Calculated properties

aqueous-phase Si–N bond breaking by H3PO4 in silicon nitride modeled by the Si(NHSiH3)2F-NHSiH3 cluster, 3 additional explicit water molecules, 1 M etchant, associative mechanism / ωB97M-V/SMD//B3LYP-D4 (remark: this method missed its lab check) / electronic energy of the reactant complex relative to the separated reactants -35.6 kJ/mol / electronic energy of the first transition state relative to the separated reactants (Si-O forms) -22.9 kJ/mol / electronic energy of the first intermediate relative to the separated reactants (adduct) -44.7 kJ/mol / electronic energy of the second transition state relative to the separated reactants (H transfer) -31.9 kJ/mol / electronic energy of the second intermediate relative to the separated reactants (adduct) -80.3 kJ/mol / electronic energy of the third intermediate relative to the separated reactants (adduct) -82.9 kJ/mol
HF2⁻ attack on the phosphosilicate glass (PSG) model cluster PO(OH)2-OSi(OH)3 in water with rupture of the P–O bond, 3 additional explicit water molecules, 1 M etchant, associative mechanism / ωB97M-V/SMD//B3LYP-D4 (remark: this method missed its lab check) / electronic energy of the reactant complex relative to the separated reactants -91.1 kJ/mol / electronic energy of the first transition state relative to the separated reactants (P-F forms and H transfer) 5.4 kJ/mol / electronic energy of the intermediate relative to the separated reactants (adduct) -14.1 kJ/mol / electronic energy of the second transition state relative to the separated reactants (P-O breaks and 3 H transfers) 5.6 kJ/mol / electronic energy of the product complex relative to the separated reactants -94.2 kJ/mol
Si–H oxidation in Si(GeH3)2(OH)–H (SiGe cluster model) by H2O2(aq), with 3 extra water molecules treated explicitly, 1 mol L⁻¹ etchant, oxidation via a multistep mechanism / ωB97M-V/SMD//B3LYP-D4 (remark: this method missed its lab check) / electronic energy of the reactant complex relative to the separated reactants -36.8 kJ/mol / electronic energy of the first transition state relative to the separated reactants (Si-O forms and H transfer) 21.7 kJ/mol / electronic energy of the intermediate relative to the separated reactants (adduct) 21.1 kJ/mol / electronic energy of the second transition state relative to the separated reactants (H-O forms, Si-H breaks, O-O breaks and H transfer) 68.5 kJ/mol / electronic energy of the product complex relative to the separated reactants -483.1 kJ/mol
Sn-N scission by H3PO4 at an oxidized Sn nitride surface (aqueous, cluster model Sn(OH)3-NHSn(OH)3), 3 additional explicit H₂O, etchant at 1 mol L⁻¹, path starting with binding of the new group at the metal center / ωB97M-V/SMD//B3LYP-D4 (remark: this method missed its lab check; includes the metal's uptake of water; the metal may hold too few waters; forms with a further bridge, which can be much lower, were left out) / electronic energy of the reactant complex relative to the separated reactants -159.1 kJ/mol / electronic energy of the first transition state relative to the separated reactants (Sn-O forms) -159.0 kJ/mol / electronic energy of the intermediate relative to the separated reactants (with the bond whole and a new group other than water on the metal) -221.4 kJ/mol / electronic energy of the product complex relative to the separated reactants -187.8 kJ/mol
cleavage of the In–O bond by HBr in water for the In(OH)2(H2O)-OIn(OH)2(H2O) cluster model of In2O3, pathway with the new ligand coordinating to the metal first, 3 additional explicit waters, preformed etchant complex at 1 mol/L / ωB97M-V/SMD//B3LYP-D4 (remark: this method missed its lab check; includes the metal's uptake of water; the metal may hold too few waters; forms with a further bridge, which can be much lower, were left out) / electronic energy of the reactant complex relative to the separated reactants -162.0 kJ/mol / electronic energy of the first transition state relative to the separated reactants (In-Br forms) -155.4 kJ/mol / electronic energy of the second transition state relative to the separated reactants (In-O breaks) -156.2 kJ/mol / electronic energy of the product complex relative to the separated reactants -157.6 kJ/mol
the aqueous oxidation of the Si-H bond of SiH(SiH3)2-H (a cluster model of silicon) by HO2⁻, no further explicit waters, etchant at 1 mol/L / ωB97M-V/SMD//B3LYP-D4 (remark: this method missed its lab check; with so few waters the separated reactants lie too high, so the etchant seems too reactive) / electronic energy of the reactant complex relative to the separated reactants -11.2 kJ/mol / electronic energy of the product complex relative to the separated reactants -470.0 kJ/mol
Si–Si bond cleavage in the silicon cluster model Si(OH)3-SiH3 by HF2⁻ in the presence of NH4⁺ in aqueous solution, with 3 extra water molecules treated explicitly, 1 mol L⁻¹ preassembled etchant, via an associative pathway / ωB97M-V/SMD//B3LYP-D4 (remark: this method missed its lab check) / electronic energy of the reactant complex relative to the separated reactants -51.0 kJ/mol / electronic energy of the first transition state relative to the separated reactants (Si-F forms) -21.1 kJ/mol / electronic energy of the first intermediate relative to the separated reactants (adduct) -32.1 kJ/mol / electronic energy of the second transition state relative to the separated reactants (Si-Si breaks) 2.2 kJ/mol / electronic energy of the second intermediate relative to the separated reactants (with the bond broken and a new group on the center) -16.3 kJ/mol / electronic energy of the third transition state relative to the separated reactants (Si-F forms and H transfer) 14.0 kJ/mol
Si–O bond cleavage in Si(OH)3-OHf(OH)3 (hafnium silicate cluster model) by OH⁻ in aqueous solution, 3 additional explicit water molecules, 1 M etchant, associative mechanism / ωB97M-V/SMD//B3LYP-D4 (remark: this method missed its lab check; includes the metal's uptake of water; the metal may hold too few waters; forms with a further bridge, which can be much lower, were left out) / electronic energy of the reactant complex relative to the separated reactants -184.0 kJ/mol / electronic energy of the first transition state relative to the separated reactants (Si-O forms) -100.8 kJ/mol / electronic energy of the first intermediate relative to the separated reactants (adduct) -111.1 kJ/mol / electronic energy of the second transition state relative to the separated reactants (H transfer) -110.8 kJ/mol / electronic energy of the second intermediate relative to the separated reactants (adduct) -144.3 kJ/mol / electronic energy of the third transition state relative to the separated reactants (Si-O breaks) -130.1 kJ/mol
aqueous-phase hydrolysis of the Si-O linkage by H3O⁺ in the SiF3-OSi(OSiH3)3 cluster representing SiO2, 3 additional explicit water molecules, 1 M etchant, associative mechanism / ωB97M-V/SMD//B3LYP-D4 (remark: this method missed its lab check; probably too high, as the hydronium must stay beside the bond) / electronic energy of the reactant complex relative to the separated reactants -33.5 kJ/mol / electronic energy of the first transition state relative to the separated reactants (Si-O forms) -25.3 kJ/mol / electronic energy of the first intermediate relative to the separated reactants (adduct) -38.4 kJ/mol / electronic energy of the second transition state relative to the separated reactants (H transfer) -24.6 kJ/mol / electronic energy of the second intermediate relative to the separated reactants (adduct) -34.5 kJ/mol / electronic energy of the third transition state relative to the separated reactants (H transfer) -16.8 kJ/mol
Si nitride Si-N bond cleavage by H3PO4 + H3O⁺ (Si(NHSiH3)3-NH2 cluster, water as solvent), with 3 extra water molecules treated explicitly, 1 mol L⁻¹ preassembled etchant, via an associative pathway / ωB97M-V/SMD//B3LYP-D4 (remark: this method missed its lab check) / electronic energy of the reactant complex relative to the separated reactants -83.4 kJ/mol / electronic energy of the first transition state relative to the separated reactants (Si-O forms) -90.1 kJ/mol / electronic energy of the first intermediate relative to the separated reactants (adduct) -101.2 kJ/mol / electronic energy of the second transition state relative to the separated reactants (H transfer) -95.9 kJ/mol / electronic energy of the second intermediate relative to the separated reactants (adduct) -138.9 kJ/mol / electronic energy of the third transition state relative to the separated reactants (Si-N breaks) -103.4 kJ/mol
the aqueous cleavage of the Si-Si bond of SiF-Si under the dimer of a nine-atom cage cut from Si(100) and capped with H (a cluster model of silicon) by F⁻, 3 further explicit waters, etchant at 1 mol/L, associative path / ωB97M-V/SMD//B3LYP-D4 (remark: this method missed its lab check) / electronic energy of the reactant complex relative to the separated reactants -35.3 kJ/mol / electronic energy of the first transition state relative to the separated reactants (Si-F forms) -36.3 kJ/mol / electronic energy of the first intermediate relative to the separated reactants (adduct) -51.0 kJ/mol / electronic energy of the second intermediate relative to the separated reactants (with the bond broken and a new group on the center) -12.4 kJ/mol / electronic energy of the third intermediate relative to the separated reactants (with the bond broken and a new group on the center) -13.4 kJ/mol / electronic energy of the fourth transition state relative to the separated reactants (H transfer) -5.3 kJ/mol
aqueous cleavage of the Si-O bond of SiF2-O in the ring SiF2O(SiH2O)3 (a cluster model of SiO2) by HF with H3O⁺, with 3 extra water molecules treated explicitly, 1 mol L⁻¹ preassembled etchant, via an associative pathway / ωB97M-V/SMD//B3LYP-D4 (remark: this method missed its lab check) / electronic energy of the reactant complex relative to the separated reactants -26.9 kJ/mol / electronic energy of the first transition state relative to the separated reactants (Si-F forms and H transfer) -24.3 kJ/mol / electronic energy of the first intermediate relative to the separated reactants (adduct) -57.6 kJ/mol / electronic energy of the second transition state relative to the separated reactants (H transfer) -22.1 kJ/mol / electronic energy of the second intermediate relative to the separated reactants (adduct) -23.8 kJ/mol / electronic energy of the third intermediate relative to the separated reactants (adduct) -32.4 kJ/mol
breaking of the Ge–F bond in aqueous [GeF4-F]⁻ by the OH⁻ ion, 3 additional explicit water molecules, 1 M etchant, associative mechanism / ωB97M-V/SMD//B3LYP-D4 (remark: this method missed its lab check; continuum solvation is poor at so high a charge) / electronic energy of the reactant complex relative to the separated reactants -23.2 kJ/mol / electronic energy of the first transition state relative to the separated reactants (Ge-O forms and H transfer) -20.4 kJ/mol / electronic energy of the intermediate relative to the separated reactants (adduct) -153.1 kJ/mol / electronic energy of the second transition state relative to the separated reactants (Ge-F breaks) -87.5 kJ/mol / electronic energy of the product complex relative to the separated reactants -124.5 kJ/mol
Ge-O bond breaking by H2O2(aq), without O-O scission, in GeO2 modeled as a Ge(OH)3-OGeH3 cluster, 3 additional explicit water molecules, 1 M etchant, associative mechanism / ωB97M-V/SMD//B3LYP-D4 (remark: this method missed its lab check) / electronic energy of the reactant complex relative to the separated reactants -48.2 kJ/mol / electronic energy of the first intermediate relative to the separated reactants (adduct) -17.0 kJ/mol / electronic energy of the second transition state relative to the separated reactants (H transfer) -7.5 kJ/mol / electronic energy of the second intermediate relative to the separated reactants (adduct) -12.3 kJ/mol / electronic energy of the third transition state relative to the separated reactants (H transfer) -12.5 kJ/mol / electronic energy of the third intermediate relative to the separated reactants (adduct) -29.8 kJ/mol
solution-phase Si–Cl scission by HF (halogen-etched silicon model cluster Si(SiH3)3–Cl, water as solvent), 3 additional explicit water molecules, 1 M etchant, associative mechanism / ωB97M-V/SMD//B3LYP-D4 (remark: this method missed its lab check) / electronic energy of the reactant complex relative to the separated reactants -27.5 kJ/mol / electronic energy of the first transition state relative to the separated reactants (Si-F forms) -20.5 kJ/mol / electronic energy of the intermediate relative to the separated reactants (adduct) -46.4 kJ/mol / electronic energy of the product complex relative to the separated reactants -64.4 kJ/mol
HCl-induced Si–O bond scission in Si(CH3)(OH)2–OSiH3 (low-k OSG cluster model) in water, with 3 extra water molecules treated explicitly, 1 mol L⁻¹ preassembled etchant, via an associative pathway / ωB97M-V/SMD//B3LYP-D4 (remark: this method missed its lab check) / electronic energy of the reactant complex relative to the separated reactants -48.8 kJ/mol / electronic energy of the first transition state relative to the separated reactants (Si-Cl forms and 2 H transfers) 31.1 kJ/mol / electronic energy of the intermediate relative to the separated reactants (adduct) 26.0 kJ/mol / electronic energy of the second transition state relative to the separated reactants (Si-O breaks) 28.2 kJ/mol / electronic energy of the product complex relative to the separated reactants -1.5 kJ/mol
the aqueous oxidation of the Ge-H bond of GeH(GeH3)2-H (a cluster model of germanium) by HOCl, 3 further explicit waters, etchant at 1 mol/L, one-step oxidation / ωB97M-V/SMD//B3LYP-D4 (remark: this method missed its lab check) / electronic energy of the reactant complex relative to the separated reactants -27.1 kJ/mol / electronic energy of the transition state relative to the separated reactants (Ge-O forms, H-O forms, Ge-H breaks and O-Cl breaks) 81.4 kJ/mol / electronic energy of the product complex relative to the separated reactants -361.1 kJ/mol
the aqueous cleavage of the Ge-H bond of GeH(GeH3)2-H (a cluster model of germanium) by HF with H3O⁺, 3 further explicit waters, etchant at 1 mol/L, its parts already together, direct path with no adduct / ωB97M-V/SMD//B3LYP-D4 (remark: this method missed its lab check) / electronic energy of the reactant complex relative to the separated reactants -27.5 kJ/mol / electronic energy of the transition state relative to the separated reactants (Ge-F forms, Ge-H breaks and 3 H transfers) 80.2 kJ/mol / electronic energy of the product complex relative to the separated reactants -27.2 kJ/mol
the aqueous cleavage of the Si-N bond of Si(OH)3-NHSiH3 (a cluster model of silicon nitride) by HF with acetic acid, 3 further explicit waters, etchant at 1 mol/L, its parts already together, associative path / ωB97M-V/SMD//B3LYP-D4 (remark: this method missed its lab check) / electronic energy of the reactant complex relative to the separated reactants -44.7 kJ/mol / electronic energy of the first transition state relative to the separated reactants (Si-F forms) -30.1 kJ/mol / electronic energy of the intermediate relative to the separated reactants (adduct) -90.0 kJ/mol / electronic energy of the second transition state relative to the separated reactants (Si-N breaks) -81.2 kJ/mol / electronic energy of the product complex relative to the separated reactants -113.0 kJ/mol
the aqueous cleavage of the Si-O bond of Si(OSiH3)2(CH3)-OSiH3 (a cluster model of a low-k organosilicate) by water (helped by H2SO4), 3 further explicit waters, etchant at 1 mol/L, its parts already together, associative path / ωB97M-V/SMD//B3LYP-D4 (remark: this method missed its lab check) / electronic energy of the reactant complex relative to the separated reactants -39.6 kJ/mol / electronic energy of the first transition state relative to the separated reactants (Si-O forms and 2 H transfers) 19.0 kJ/mol / electronic energy of the intermediate relative to the separated reactants (adduct) 15.2 kJ/mol / electronic energy of the second transition state relative to the separated reactants (Si-O breaks and H transfer) 19.2 kJ/mol / electronic energy of the product complex relative to the separated reactants -26.0 kJ/mol
the aqueous cleavage of the Zr-O bond of Zr(OH)3-OZr(OH)3 (a cluster model of ZrO2) by acid hydrolysis with H3O⁺, 3 further explicit waters, etchant at 1 mol/L, hydrolysis / ωB97M-V/SMD//B3LYP-D4 (remark: this method missed its lab check; includes the metal's uptake of water; the metal may hold too few waters; forms with a further bridge, which can be much lower, were left out) / electronic energy of the reactant complex relative to the separated reactants -166.6 kJ/mol / electronic energy of the transition state relative to the separated reactants (Zr-O breaks) -115.2 kJ/mol / electronic energy of the product complex relative to the separated reactants -142.0 kJ/mol
the aqueous cleavage of the Si-Br bond of Si(SiH3)3-Br (a cluster model of silicon after a halogen's etch) by water (helped by HF), 3 further explicit waters, etchant at 1 mol/L, associative path / ωB97M-V/SMD//B3LYP-D4 (remark: this method missed its lab check) / electronic energy of the reactant complex relative to the separated reactants -30.7 kJ/mol / electronic energy of the intermediate relative to the separated reactants (adduct) -43.4 kJ/mol / electronic energy of the second transition state relative to the separated reactants (Si-Br breaks and 2 H transfers) -35.9 kJ/mol / electronic energy of the product complex relative to the separated reactants -46.2 kJ/mol
H3O⁺-mediated Si–C bond hydrolysis in Si(OH)3–CH3 (low-k SiCOH cluster model) in aqueous solution, dissociative reaction path, 1 M etchant, 3 added explicit waters / ωB97M-V/SMD//B3LYP-D4 (remark: this method missed its lab check; probably too high, as the hydronium must stay beside the bond) / electronic energy of the reactant complex relative to the separated reactants -39.4 kJ/mol / electronic energy of the first transition state relative to the separated reactants (Si-C breaks and H transfer) 116.4 kJ/mol / electronic energy of the intermediate relative to the separated reactants (with the bond broken and nothing in its place) 90.8 kJ/mol / electronic energy of the product complex relative to the separated reactants -109.1 kJ/mol
scission of the Si-N bond of Si(OH)3-NH2 (a Si3N4 model cluster) by OH⁻ in aqueous solution, 3 additional explicit water molecules, 1 M etchant, associative mechanism / ωB97M-V/SMD//B3LYP-D4 (remark: this method missed its lab check) / electronic energy of the reactant complex relative to the separated reactants -86.4 kJ/mol / electronic energy of the first transition state relative to the separated reactants (Si-O forms) -29.5 kJ/mol / electronic energy of the first intermediate relative to the separated reactants (adduct) -71.1 kJ/mol / electronic energy of the second transition state relative to the separated reactants (H transfer) -46.6 kJ/mol / electronic energy of the second intermediate relative to the separated reactants (adduct) -83.8 kJ/mol / electronic energy of the third transition state relative to the separated reactants (H transfer) -66.6 kJ/mol
aqueous cleavage of the Si-P bond of SiH2(OH)-PH2 (a cluster model of phosphorus-doped silicon) by HF, 3 additional explicit water molecules, 1 M etchant, associative mechanism / ωB97M-V/SMD//B3LYP-D4 (remark: this method missed its lab check) / electronic energy of the reactant complex relative to the separated reactants -24.4 kJ/mol / electronic energy of the first transition state relative to the separated reactants (Si-F forms and 2 H transfers) -0.3 kJ/mol / electronic energy of the intermediate relative to the separated reactants (adduct) -9.8 kJ/mol / electronic energy of the second transition state relative to the separated reactants (Si-P breaks and H transfer) 9.5 kJ/mol / electronic energy of the product complex relative to the separated reactants -111.0 kJ/mol
aqueous cleavage of the Si-C bond of Si(OH)2-CH2 in the ring Si(OH)2CH2(SiH2CH2)2 (a cluster model of SiC or SiCO) by F⁻, 3 additional explicit water molecules, 1 M etchant, associative mechanism / ωB97M-V/SMD//B3LYP-D4 (remark: this method missed its lab check) / electronic energy of the reactant complex relative to the separated reactants -50.6 kJ/mol / electronic energy of the first transition state relative to the separated reactants (Si-F forms) -5.0 kJ/mol / electronic energy of the intermediate relative to the separated reactants (adduct) -17.0 kJ/mol / electronic energy of the second transition state relative to the separated reactants (Si-C breaks and H transfer) 78.2 kJ/mol / electronic energy of the product complex relative to the separated reactants -120.6 kJ/mol
Si(OH)2F-OSi(OH)3 + OH⁻ + N(CH3)4⁺ reaction (aqueous, Si-O cleavage, SiO2 cluster model), with 3 extra water molecules treated explicitly, 1 mol L⁻¹ preassembled etchant, via an associative pathway / ωB97M-V/SMD//B3LYP-D4 (remark: this method missed its lab check) / electronic energy of the reactant complex relative to the separated reactants -134.3 kJ/mol / electronic energy of the first transition state relative to the separated reactants (Si-O forms and H transfer) -95.4 kJ/mol / electronic energy of the intermediate relative to the separated reactants (adduct) -136.6 kJ/mol / electronic energy of the second transition state relative to the separated reactants (Si-O breaks) -96.4 kJ/mol / electronic energy of the product complex relative to the separated reactants -112.7 kJ/mol
aqueous-phase silicon–nitrogen bond cleavage by H3PO4 in hydrogen-rich nitride or polysilazane modeled as the SiH(NH2)2–NHSiH3 cluster, 3 additional explicit water molecules, 1 M etchant, associative mechanism / ωB97M-V/SMD//B3LYP-D4 (remark: this method missed its lab check) / electronic energy of the reactant complex relative to the separated reactants -74.8 kJ/mol / electronic energy of the first transition state relative to the separated reactants (Si-O forms) -78.8 kJ/mol / electronic energy of the first intermediate relative to the separated reactants (adduct) -110.8 kJ/mol / electronic energy of the second transition state relative to the separated reactants (2 H transfers) -88.0 kJ/mol / electronic energy of the second intermediate relative to the separated reactants (adduct) -151.1 kJ/mol / electronic energy of the third transition state relative to the separated reactants (Si-O forms and H transfer) -115.8 kJ/mol
the aqueous cleavage of the Si-N bond of Si(OH)2-NH in the ring Si(OH)2NH(SiH2NH)2 (a cluster model of silicon nitride) by HF2⁻, 3 further explicit waters, etchant at 1 mol/L, associative path / ωB97M-V/SMD//B3LYP-D4 (remark: this method missed its lab check) / electronic energy of the reactant complex relative to the separated reactants -49.7 kJ/mol / electronic energy of the first transition state relative to the separated reactants (Si-F forms) -21.0 kJ/mol / electronic energy of the intermediate relative to the separated reactants (adduct) -78.3 kJ/mol / electronic energy of the second transition state relative to the separated reactants (Si-N breaks) -73.9 kJ/mol / electronic energy of the product complex relative to the separated reactants -110.7 kJ/mol
aqueous cleavage of the B-O bond of [B(OH)2F-OSiH3]⁻ (a cluster model of borosilicate glass) by water, 3 further explicit waters, in pure water, dissociative path / ωB97M-V/SMD//B3LYP-D4 (remark: this method missed its lab check) / electronic energy of the reactant complex relative to the separated reactants -44.6 kJ/mol / electronic energy of the first transition state relative to the separated reactants (B-O breaks) 20.6 kJ/mol / electronic energy of the intermediate relative to the separated reactants (with the bond broken and nothing in its place) -0.3 kJ/mol / electronic energy of the second transition state relative to the separated reactants (B-O forms) 13.7 kJ/mol / electronic energy of the product complex relative to the separated reactants -29.8 kJ/mol
the aqueous cleavage of the Si-N bond of Si(NH2)3-N(SiH3)2 (a cluster model of silicon nitride) by acid hydrolysis with H3O⁺, 3 further explicit waters, etchant at 1 mol/L, associative path / ωB97M-V/SMD//B3LYP-D4 (remark: this method missed its lab check) / electronic energy of the reactant complex relative to the separated reactants -81.1 kJ/mol / electronic energy of the first transition state relative to the separated reactants (Si-O forms) -77.8 kJ/mol / electronic energy of the first intermediate relative to the separated reactants (adduct) -95.5 kJ/mol / electronic energy of the second transition state relative to the separated reactants (3 H transfers) -72.9 kJ/mol / electronic energy of the second intermediate relative to the separated reactants (adduct) -161.3 kJ/mol / electronic energy of the third transition state relative to the separated reactants (Si-O forms and 2 H transfers) -90.9 kJ/mol
aqueous cleavage of the Si-O bond of Si(OSi(OH)3)(OH)2-OSi(OH)3 (a cluster model of SiO2) by H3PO4, 3 additional explicit water molecules, 1 M etchant, associative mechanism / ωB97M-V/SMD//B3LYP-D4 (remark: this method missed its lab check) / electronic energy of the reactant complex relative to the separated reactants -68.5 kJ/mol / electronic energy of the first transition state relative to the separated reactants (Si-O forms) -20.0 kJ/mol / electronic energy of the intermediate relative to the separated reactants (adduct) -24.1 kJ/mol / electronic energy of the second transition state relative to the separated reactants (Si-O breaks and H transfer) -11.1 kJ/mol / electronic energy of the product complex relative to the separated reactants -61.6 kJ/mol